Calculated properties

According to vdW-DF-cx, the neutral Ag_i defect in AgBi4Pd3Sr2 in P-4m2 (supercell size: 30 atoms) has a density of states within about 0.4 eV of the Fermi level of 0.410 states/eV per atom.

At the r²SCAN level, the neutral Ti_Mn defect in MnRh2Ti3 in P4/mmm (supercell size: 24 atoms) shows a mean outward shift of the defect site's first shell of neighbours of 0.055 Å and a largest shift of a host atom of 0.055 Å.

According to HSE06, a (10-10) surface slab of AuCaSb (ca. 8 Å thick) (remark: doubtful: this k-mesh is coarse for a metal) has an ionization energy of 4.55 eV.

According to BEEF-vdW, Sr4Zn(101) in I4/m (7.5-Å-thick slab) has a density of states within about 0.2 eV of the Fermi level of 1.265 states/eV per atom.

At the MACE-MPA-0 (machine-learned potential) level, CrCu4FeSe8Si2 in Amm2 shows a bulk modulus of 63 GPa.

According to r²SCAN, FeNb2(100) in I4/mmm (7.8-Å-thick slab) has a density of states within about 0.2 eV of the Fermi level of 0.980 states/eV per atom, a spin polarisation near the Fermi level of 8.51 % and a largest spin moment on one atom of 2.882 μB.

At the GGA-PBEsol level, CrPdRh6 in P4/mmm shows a density of states within about 0.4 eV of the Fermi level of 1.166 states/eV per atom, a spin polarisation near the Fermi level of 9.92 % and a largest spin moment on one atom of 1.134 μB.

At the BLYP level, a neutral Pd interstitial in BaPdSbO6 in P312 (27-atom cell, from the pure elements) (remark: doubtful: it includes the strain energy of another functional's geometry) shows a defect formation energy of -1.19 eV.